Simulation summary

## YLuSi2O7 in No. 15
MACE-MPA-0 (machine-learned potential) results
average volume per atom: 13 A^3/atom